## Pd2Cu9Zn5Sb2 in P4mm, tetragonal, (001) facet, slab: large
RPBE results
adsorption energy of S by RPBE: 0.12 eV

## V3AuC2 in R-3m, rhombohedral, (0001) facet
RPBE results
adsorption energy of S by RPBE: 0.29 eV

## ε-Ag3Sn in Pmmn, (100) surface, slab: large
RPBE results
adsorption energy of S by RPBE: -0.09 eV

## Hf7Pd35Te12 in C2/m, monoclinic, (010) facet
RPBE results
adsorption energy of S by RPBE: -0.54 eV

## Ag9In4 in P-43m, (110) surface
RPBE results
remark: relaxed again to a volume 8% larger than its try's
adsorption energy of S by RPBE: -0.64 eV